crystal, symmetry, theory, remark, E_f [eV/atom]
TaCoTi, #156, RPBE, doubtful: it includes the strain energy of another functional's geometry, 0.07
InAl₅N₅P, #156, PBE, -, -0.95
AuPd₃In₄, #156, PBE, doubtful: it includes the strain energy of another functional's geometry, -0.13
MgSnAs₂, #160, LDA, -, -0.22